crystal & symmetry & case & theory & remark & result \\
\hline
LaV0.75Fe0.25O3 & P21/c & random alloy & r2SCAN+U & - & V/N 12.2 Å3/atom \\
K2Te3 & Pnma & As on Te's site, site 4c at 0.38 0.25 0.19 & r2SCAN+rVV10 with HSE06 band edges & further charges may be stable & free-to-bound emission linewidth at 300 K (hole capture in charge state -1) 0.27 eV \\
Ag$_2$GaAlTe$_4$ & I$\bar{4}$, No. 82 & Si-on-Al substitution, growth conditions most conducive to defect formation & r2SCAN+rVV10 with HSE06 band edges & further charges may be stable & formation energy at the VBM for charge state +1 -0.12 eV; formation energy at the VBM for charge state 0 1.17 eV; formation energy at the VBM for charge state -1 2.32 eV; formation energy at the VBM for charge state -2 4.46 eV \\
C & Fd-3m & Sn on C's site next to Sn on C's site & HSE06 & Sn_C–Sn_C(0) may not be converged & binding energy of the complex for (Sn$_{C}$–Sn$_{C}$)$^{0}$ formed from Sn$_{C}^{0}$ + Sn$_{C}^{0}$ (energy released on pairing) -4.51 eV \\
PrVGe$_3$ & P6$_3$/mmc, No. 194 & (10$\bar{1}$0) surface plane, Ge termination above Pr & r²SCAN & - & directionally averaged tensile surface stress 3.0 N/m \\
diamond cubic Si & Fd-3m & In on Si's site next to interstitial H & HSE06 & - & binding energy of the complex for (In$_{Si}$–H$_{i}$)$^{0}$ formed from In$_{Si}^{-}$ + H$_{i}^{+}$ (energy released on pairing) 0.98 eV \\
Cu2ZnGeS2.5Se1.5 & I-42m & random mixed crystal & r²SCAN & - & formation enthalpy -0.51 eV atom⁻¹ \\
HoMgSn & I4/mmm, No. 139 & (101) surface plane, a half layer of Mg termination above Ho & r²SCAN & - & directionally averaged tensile surface stress 0.3 N/m \\
CaSe$_2$O$_5$ & Pbca, No. 61 & N-on-O substitution, multiplicity 8, Wyckoff letter c, fractional position 0.24, 0.13, 0.77 & HSE06 & - & E(3+/2+) - E$_{VBM}$ 0.23 eV; E$_{CBM}$ - E(3+/2+) 4.67 eV; E(2+/+) - E$_{VBM}$ 0.66 eV; E$_{CBM}$ - E(2+/+) 4.24 eV; E(+/0) - E$_{VBM}$ 0.89 eV; E$_{CBM}$ - E(+/0) 4.01 eV \\
D019 WCo$_3$ & P6$_3$/mmc, No. 194 & isolated Ag impurity & r²SCAN & it replaces Co & heat of solution ΔH$_{sol}$ at the solubility limit 1.96 eV; volume change 7.0 Å³ per solute atom \\
Ge(SO$_3$)$_2$ & P2$_1$/c, No. 14 & Cl-on-O substitution, site multiplicity 4, Wyckoff letter e, coordinates 0.3 0.72 0.59 & r2SCAN with HSE06 band edges & - & number of unpaired electrons in the +1 charge state 0.00; number of unpaired electrons in the 0 charge state 1; number of unpaired electrons in the -1 charge state 0.00 \\
ZnBeTe$_2$ & Pmn2$_1$, No. 31 & N-on-Te substitution, 2a site at x = 0, y = 0.43, z = 0.86, growth conditions giving the lowest defect formation energy & r2SCAN+rVV10 with HSE06 band edges & - & formation energy at the VBM for charge state 0 3.36 eV; formation energy at the VBM for charge state -1 3.42 eV \\